First-principles data

Within r2SCAN+U, SrV2O5 (space group Pmmn) (temperature: 600) is found to have a four-phonon contribution to the total scattering rate of heat-carrying phonons at 600 K (BTE, r2SCAN+U) of 11.7 % and a Λ$_{50}$ (r2SCAN+U phonon BTE, 600 K) of 10.2 nm.